Simulation summary

r2SCAN gives Cd2ClP3 (C2/c) (T = 600 K) a frequency below which heat is carried in 100 nm grains (50%) of 41 cm-1 and a frequency below which heat is carried in 100 nm grains (90%) of 231 cm-1.
r2SCAN+U predicts that FeO8W2Y (P-1) (T = 300 K) has a frequency below which heat is carried in 100 nm grains (50%) of 63 cm-1 and a frequency below which heat is carried in 100 nm grains (90%) of 304 cm-1.
r2SCAN predicts that GaO4V (Cmcm) (T = 300 K) has a frequency below which heat is carried in 100 nm grains (50%) of 108 cm-1 and a frequency below which heat is carried in 100 nm grains (90%) of 296 cm-1.
r2SCAN gives Gd2GeO5 (C2/c) (T = 600 K) a frequency below which heat is carried in 100 nm grains (50%) of 50 cm-1 and a frequency below which heat is carried in 100 nm grains (90%) of 284 cm-1.